Calculated properties

Compound  Space group  Case  Theory  Remark  Direct multiphonon capture cross-section at 300 K (electron capture at charge 0) [cm²]
4H-SiC  P63mc  complex of S replacing C and an interstitial N atom, C(h) site, total magnetization 1 μ_B (q = 0) and 0 μ_B (q = -1), metastable structure at q = -1  HISS + one-dimensional multiphonon theory with HSE06 coupling  one charge is never the lowest (negative U); such values missed their lab check badly, and real capture can be far faster  6.8e-15